| compound | symmetry | system | theory | result |
|---|---|---|---|---|
| Si | Fd-3m, no. 227 | knocked-on silicon atom, individual trajectory, 144-atom cell, T = 0 K, struck atom bound to 4 Si atoms and given 11.9 eV of kinetic energy, directed about 3° from [-2-1-1] and 59° from the direction of a bonding partner, Si atom 4.4 Å forward along the recoil axis at a lateral offset of 0.8 Å | r2SCAN molecular dynamics | PKA displacement at t = 38.44 fs 2.64 Å; PKA displacement at t = 57.99 fs 3.20 Å; PKA displacement at t = 81.61 fs 3.56 Å |
| Al2O3 | - | knocked-on oxygen atom, corundum phase, site bonded to 4 aluminum atoms, 190-atom box at 0 K, one simulation with 32.6 eV transferred to the atom, knock-on in the [-0.57 1 -0.43 -0.25] direction, 48° from head-on with a bonded neighbor, initial line of flight missing the oxygen atom 4.5 Å ahead by 1.1 Å | r2SCAN molecular dynamics | PKA displacement at t = 2.84 fs 0.55 Å; PKA displacement at t = 3.99 fs 0.77 Å; PKA displacement at t = 5.77 fs 1.07 Å; PKA displacement at t = 8.39 fs 1.46 Å; PKA displacement at t = 12.33 fs 1.94 Å; PKA displacement at t = 19.06 fs 2.68 Å |
| MgO | Fm-3m, no. 225 | knocked-on magnesium atom, single 81 eV recoil along [-1 -0.15 0.14] in a 184-atom cell at 0 K, 6-fold O coordination, launched 12° from the vector to a bonded neighbour, initial line of flight passing 0.4 Å from the O atom 2.0 Å ahead | r2SCAN molecular dynamics | PKA displacement at t = 386.69 fs 4.62 Å; PKA displacement at t = 577.93 fs 4.51 Å |
| Ge | Fd-3m, no. 227 | knocked-on germanium atom, individual trajectory, 144-atom cell, T = 0 K, struck atom bound to 4 Ge atoms and given 17.2 eV of kinetic energy, directed about 3° from [100] and 52° from the direction of a bonding partner, Ge atom 1.5 Å forward along the recoil axis at a lateral offset of 1.9 Å | r2SCAN molecular dynamics | PKA displacement at t = 59.53 fs 3.21 Å; PKA displacement at t = 89.51 fs 4.00 Å; PKA displacement at t = 133.52 fs 4.12 Å; PKA displacement at t = 201.02 fs 4.67 Å; PKA displacement at t = 297.63 fs 5.44 Å; PKA displacement at t = 446.23 fs 5.44 Å |